Simulation summary

Q: What does r2SCAN+rVV10 give for Fm-3m Th(110) on F-43m ZnTe(110) (remark: this method failed a lab check: work of separation)?
A: The W_sep is 1.74 J/m2.

Q: What does r2SCAN+rVV10 give for P6/mmm TaB2(10-11) on P42/nmc ZrO2(100) (remark: this method failed a lab check: work of separation)?
A: The W_sep is 1.68 J/m2.

Q: What does r2SCAN+rVV10 give for rhombohedral YOF(01-12)/β-Mo2N(101), which rearranged (remark: this method missed its lab check)?
A: The bulk static dielectric constant of the film material along the film normal is 12.1 and the bulk high-frequency dielectric constant of the film material along the film normal is 3.31.

Task: estimate the r2SCAN with HSE06's opening result for amorphous SiO2/largely crystalline HfO2 with a mixed oxide layer of 75% Y and 25% W (remark: a learned potential made the glass).
Answer: calculated Eg(slab) 4.248 eV

Task: estimate the r2SCAN with hybrid band edges result for an a-Hf0.9Mg0.1O1.9 gate dielectric on 4H-SiC (remark: a learned potential made the glass).
Answer: VBO (semiconductor − the insulator) 2.107 eV

Task: estimate the r2SCAN meta-GGA result for Hf5Si3 in contact with Si(100), with segregated W.
Answer: specific interfacial energy 0.85 J/m2

Task: estimate the r2SCAN+rVV10 with HSE06 band edges result for a Pt(111) coating on Al2O3(11−20) (corundum structure).
Answer: n-type barrier height 3.96 eV

Q: What does r2SCAN+rVV10 give for F-43m AlSb(110) on F-43m GaP(110)?
A: The W_sep is 0.89 J/m2, the minimum interfacial distance is 2.40 Å and the interfacial dipole shift is -0.13 eV.

Task: estimate the r2SCAN meta-GGA result for the crystalline MoN/a-HfO2 interface, with 2 O/nm² at the interface (remark: a learned potential made the glass).
Answer: metal work function after separation from the dielectric 4.918 eV and W_sep (unrelaxed) 3.378 J/m2

Q: What does r2SCAN+rVV10 give for hexagonal SrCuAs(10-10)/tetragonal PrOCl(001)?
A: The W_sep is 0.58 J/m2, the minimum interfacial distance is 2.59 Å and the interfacial dipole shift is 0.09 eV.

Task: estimate the r2SCAN+rVV10 result for rhombohedral B13C2(0001)/rocksaline MgMoN2(0001) (remark: this method failed a lab check: work of separation).
Answer: W_sep 3.70 J/m2

Task: estimate the r2SCAN+rVV10 result for trigonal Ge2Sb2Te5(0001)/hexagonal WSe2(0001).
Answer: W_sep 0.27 J/m2, minimum interfacial distance 3.61 Å and interfacial dipole shift 0.02 eV